| crystal | functional | result |
|---|---|---|
| P63/mmc La(0001) on P63/mmc Ru(10-10), fit 4 | r2SCAN+rVV10 | W_sep 4.05 J m⁻²; shortest nearest-neighbour distance across the interface 2.45 Å; contact potential difference Φ(La) − Φ(Ru) -1.53 eV |
| body-centered cubic W(110)/Nb₅Se₄(110) interface | r2SCAN+rVV10 | W_sep 2.47 J m⁻²; shortest nearest-neighbour distance across the interface 2.48 Å; contact potential difference Φ(W) − Φ(Nb₅Se₄) 1.09 eV |